Computed values

We ran ωB97M-V//ωB97X-D3(BJ) on the gas-phase dissociation CoCl(CO)3 → CoCl(CO)2 + CO (remark: not checked against measurements; a ground state's spin is unsure) and found that its dissociation energy at 0 K is 0.81 eV.

When an adlayer of tmeda on Al/Ni-terminated NiAl(110) (1.64 nm² cell, tmeda: tetramethylethylenediamine) is calculated with rev-vdW-DF2 (remark: not checked against measurements), the integral adsorption energy per adsorbate at 0.6 nm⁻² (negative if bound) is -1.54 eV, the integral adsorption energy per adsorbate at 1.2 nm⁻² (negative if bound) is -1.38 eV, the integral adsorption energy per adsorbate at 1.8 nm⁻² (negative if bound) is -1.12 eV and the integral adsorption energy per adsorbate at 2.4 nm⁻² (negative if bound) is -1.01 eV.